First-principles data

A neutral vacant antimony site in schafarzikite-type MgSb<sub>2</sub>O<sub>4</sub> (antimony chemical potential at its upper limit) was studied in r2SCAN, where its unrelaxed formation energy equals 8.43 eV and its change of net moment equals 1 μB.

A neutral vacant nitrogen site in Ti<sub>2</sub>GaN MAX phase (nitrogen chemical potential at its upper limit) was studied in r2SCAN, where its unrelaxed formation energy equals 5.11 eV.

A neutral Ba vacancy in BaAlF5 (space group P212121) (Ba-rich) was studied in r2SCAN, where its unrelaxed formation energy equals 16.01 eV and its change of net moment equals 2 μB.

Within r2SCAN, a neutral vacant titanium site in orthorhombic ordered TiGe<sub>0.5</sub>Si<sub>0.5</sub> (space group No. 38) (Wyckoff position 2b (0.5, 0, 0.29), in the Ti-rich limit) is found to have a unrelaxed formation energy of 2.70 eV and a change of net moment of 0.0 μB.